Task: estimate the r2SCAN on HSE06 geometries result for In on Ge's site next to a vacancy of Ge in diamond-cubic Ge (Fd-3m) (at the measured lattice, charge -2, spin 1/2, about C2h symmetry, nucleus: Ge with 3 Ge at 2.46 to 2.49 Å and 1 In at 2.83 Å, 3.74 Å from the atom with the most spin, mean of 2 alike) (remark: probably depends on the cell's size; sensitive to the k-mesh; rough, as it's sensitive to the k-mesh; the isotropic part lacks core polarization).
Answer: isotropic component of the germanium-73 hyperfine tensor 6.39 MHz and anisotropic ⁷³Ge hyperfine coupling constant b (A∥ = a + 2b) 0.16 MHz